Simulation summary

Within transition-state theory on ωB97M-V//r²SCAN+rVV10, the reaction O-Hf(C5H5)2Me* + H2O → O-Hf(C5H5)2(OH)* + CH4 (co-reactant's ligand exchange; following O-H* + HfCp2Me2 → O-Hf(C5H5)2Me* + CH4; the grafted Hf is bonded to one O of the surface) on α-cristobalite SiO<sub>2</sub>(101) with single silanols (one OH per surface Si) at 4.9 per nm² (cell cross-section 1.63 nm² parallel to the surface) (remark: r2SCAN+rVV10 missed its lab check on barriers; the saddle may be that of another motion) is found to have a log10(rate/s⁻¹) per free site from the gas at 1 Torr, 100 °C of -5.5, a log10(rate/s⁻¹) per free site from the gas at 1 Torr, 200 °C of -3.9, a log10(rate/s⁻¹) per free site from the gas at 1 Torr, 300 °C of -2.9, a log10(rate/s⁻¹) per free site from the gas at 1 Torr, 400 °C of -2.1, a log k (base 10, s⁻¹) referenced to the adsorbed state, T = 100 °C of -1.5 and a log k (base 10, s⁻¹) referenced to the adsorbed state, T = 200 °C of 1.6.